Simulation summary

Within LC-ωPBE, BiCa2IO6 (space group No. 146) is found to have a calculated band gap of 7.89 eV.
Within GW (G₀W₀@HSE06), LiNaRb2S2 (space group No. 115) is found to have a calculated smallest direct gap of 4.862 eV.
Within SevenNet-0 (machine-learned potential), ZrTi3C2S2 (space group P3m1) is found to have a shear modulus (Hill average) of 84.49 GPa, a Young's modulus (Hill average) of 217.8 GPa, an elastic constant C11 of 259.5 GPa, an elastic constant C12 of 110.7 GPa, an elastic constant C13 of 129.6 GPa and an elastic constant C33 of 295.7 GPa.
Within r²SCAN, ordered In0.5Ga0.5N (space group No. 166) (at 3 GPa) is found to have a change in volume of -1.367 %.
Within PBEsol, Ni2PtPdGeSi (space group No. 99) is found to have a density of states within about 0.4 eV of the Fermi level of 0.215 states/eV per atom, a highest zone-centre vibration of the computed cell of 416.6 cm⁻¹ and an energy of mixing from Pt2Ni2GeSi and Pd2Ni2GeSi in the P4mm structure of -11.70 meV/atom.
MoSi2-type Al2Fe (space group No. 139) was studied in r²SCAN, where its bulk modulus equals 165 GPa.
cubic perovskite BaMoO3 (space group Pm-3m) (+3.6% biaxial strain in the (001) plane) was studied in PBEsol, where its density of states within about 0.2 eV of the Fermi level equals 0.411 states/eV per atom, its energy relative to the unstrained cell equals 34.24 meV/atom and its mean in-plane stress, positive in tension equals 11.69 GPa.
Within PET-MAD-S 1.6 (machine-learned potential), CdRbAs (space group No. 129) is found to have a lowest optical phonon at the zone centre (negative if imaginary) of 64.99 cm⁻¹, a mean lattice thermal conductivity at 300 K of 1.641 W/(m K), a lattice thermal conductivity across the c axis at 300 K of 2.067 W/(m K), a lattice thermal conductivity along the c axis at 300 K of 0.788 W/(m K) and a mean lattice thermal conductivity at 300 K with a single isotope of each element of 1.645 W/(m K).
PdIrMg4Ge2 (space group No. 187) was studied in PBEsol (remark: doubtful), where its resistivity from phonons at 300 K (along c) equals 335.6 μΩ cm.
Ti2Ge3C5 (space group P3m1) was studied in PBEsol (remark: doubtful), where its electron effective mass equals 1.08 electron masses.
Within PBEsol, Sr2OIBr (space group No. 46) ((100) biaxial strain, ε = +1.5%) (remark: without LO-TO splitting) is found to have a highest zone-center phonon of 466 cm⁻¹.
Within AM05, Sn2Cu2Pd (space group No. 187) is found to have a formation energy of -0.16 eV per atom.
AlP (space group P42/mnm) (-3% uniaxial strain along [001]) was studied in r²SCAN, where its lattice constant a equals 6.696 Å, its lattice constant c equals 3.776 Å, its density equals 2.273 g/cm³, its mean distance to the nearest neighbour equals 2.331 Å, its shortest distance from P to its first shell of neighbours equals 2.331 Å and its longest distance from P to its first shell of neighbours equals 2.383 Å. As measured, unstrained AlP (cubic, F-43m) has a density of 2.4 g/cm³ (300 K).
SrCaS6 (space group P-4) was studied in r²SCAN, where its volume equals 21.5 Å³ per atom.
Within PBEsol, GaAg3Mg4 (space group No. 123) is found to have a lowest optical phonon at the zone centre (negative if imaginary) of 61.79 cm⁻¹.
GaCl2I (space group No. 12) (at 1.5 GPa) was studied in rVV10, where its volume equals 29.9 Å³ per atom.
Within r²SCAN, AlCuTa (space group No. 107) is found to have a phonon-limited resistivity at 300 K of 16.0 μΩ cm.
WPbBaO6 (space group No. 149) was studied in r2SCAN+rVV10, where its formation energy equals -2.15 eV per atom.
AlCd2CuS4 (space group No. 82) was studied in PET-OMAD-S (machine-learned potential) (remark: without LO-TO splitting), where its highest zone-center phonon equals 427 cm⁻¹.
MgAg2TiSe4 (space group I-4) was studied in TASK, where its calculated smallest direct gap equals 1.967 eV.
Zn4Pd3Rh (space group No. 123) was studied in PET-OMat-S (machine-learned potential) (remark: without LO-TO splitting), where its highest zone-center phonon equals 222 cm⁻¹.
Within MACE-MPA-0 (machine-learned potential), CuPd3Ca2 (space group No. 166) is found to have a volume of 18.8 Å³ per atom.
Within B1WC, LaPdP (space group F-43m) is found to have a calculated smallest direct gap of 1.842 eV.
magnesium acetylide (MgC2) (space group No. 136) was studied in r2SCAN+rVV10, where its lowest optical phonon at the zone centre (negative if imaginary) equals -107.7 cm⁻¹.